Simulation summary

compound	symmetry	system	theory	result
Zr2TaMoC4	P1	-	r2SCAN+SOC	density of states within about 0.4 eV of the Fermi level 0.354 states/eV per atom
ZrFe3Ge2	P63/mmc	neutral interstitial Fe (Fe_i), supercell of 36 atoms	r2SCAN+rVV10	density of states within about 0.4 eV of the Fermi level 0.624 states/eV per atom; spin polarisation near the Fermi level -12.68 %; net spin moment of the cell 38.76 μB; largest spin moment on one atom 2.822 μB